Simulation summary

| Compound | Space group | System | Method | Remark | Result |
|---|---|---|---|---|---|
| La₂CoGe | R3m | - | AM05 | - | average DOS within approximately ±0.2 eV of the Fermi level 0.973 states/eV per atom; average v_F 2.014 10⁵ m/s |
| Ni6SiGa | P4/mmm | - | r2SCAN+rVV10 | doubtful: the average over energy may be far from the value at the Fermi level itself, and can even change the other way | average DOS within approximately ±0.2 eV of the Fermi level 0.565 states/eV per atom |
| Zr₂Sn | I4/mmm | - | DFT (LDA) | - | average DOS within approximately ±0.2 eV of the Fermi level 0.847 states/eV per atom; average v_F 3.138 10⁵ m/s |
| TiAgGa2 | P4/mmm | on the lattice of ZrAgGa2 | optB86b-vdW | - | average DOS within approximately ±0.2 eV of the Fermi level 0.508 states/eV per atom; average v_F 4.473 10⁵ m/s |
| AuCuGaAl | Cmme | - | HSE12s+SOC | - | average DOS within approximately ±0.2 eV of the Fermi level 0.230 states/eV per atom |
| Ti2GaN | P63/mmc | - | optB88-vdW | - | average DOS within approximately ±0.2 eV of the Fermi level 0.418 states/eV per atom |
| ordered Zr₀.₂₅Ti₀.₇₅Si | Cm | under uniaxial strain of -2% in the [100] direction | WC | - | average DOS within approximately ±0.2 eV of the Fermi level 0.394 states/eV per atom; energy difference ΔE with respect to the unstrained lattice 3.301 meV atom⁻¹; uniaxial stress σ (positive in tension) -3.319 GPa |
| Ti₆Ga₂C | P4/mmm | under uniaxial strain of +1% in the [001] direction | rMS-RPBEl | - | average DOS within approximately ±0.2 eV of the Fermi level 0.970 states/eV per atom |
| VRu₂ | Immm | - | DFT-PBEsol | - | average DOS within approximately ±0.2 eV of the Fermi level 1.377 states/eV per atom; average v_F 3.303 10⁵ m/s |
| V₄MoC₄ | I4/m | - | SG4 | - | average DOS within approximately ±0.2 eV of the Fermi level 0.472 states/eV per atom |
| BaMg₃ | Pmmm | - | PBEsol+D3(BJ) | - | average DOS within approximately ±0.2 eV of the Fermi level 0.768 states/eV per atom |
| RhCuTe₄ | P2/m | under uniaxial strain of +1.6% in the [100] direction | DFT-PBEsol | - | average DOS within approximately ±0.2 eV of the Fermi level 0.448 states/eV per atom; energy difference ΔE with respect to the unstrained lattice 1.161 meV atom⁻¹; uniaxial stress σ (positive in tension) 0.907 GPa |
| AgZnGaSe3 | Cm | - | vdW-DF-cx | - | average DOS within approximately ±0.2 eV of the Fermi level 0.029 states/eV per atom |
| TaSnSe2 | P-6m2 | -0.75% uniaxial strain along [1-100] | DFT (r2SCAN) | - | average DOS within approximately ±0.2 eV of the Fermi level 0.392 states/eV per atom; average v_F 5.474 10⁵ m/s; energy difference ΔE with respect to the unstrained lattice 0.448 meV atom⁻¹; uniaxial stress σ (positive in tension) -0.892 GPa |
| BaPdNiSi | R3m | on the lattice of BaPdNiGa | DFT (LDA) | - | average DOS within approximately ±0.2 eV of the Fermi level 0.679 states/eV per atom; average v_F 4.587 10⁵ m/s |
| HfTiTaSn | P4mm | - | DFT (r2SCAN) | - | average DOS within approximately ±0.2 eV of the Fermi level 0.599 states/eV per atom; average v_F 4.104 10⁵ m/s; ħω_p (directional average) 3.862 eV; unscreened plasma energy in the basal plane 3.902 eV; c-axis unscreened plasma energy 3.780 eV; directionally averaged resistivity–mean free path product 14.97 10⁻¹⁶ Ω m² |